Computed values

GaBP2 (space group R3m), (11-20) surface, 3.5 Å film; DFT-LDA; ionization potential (IP): 5.84 eV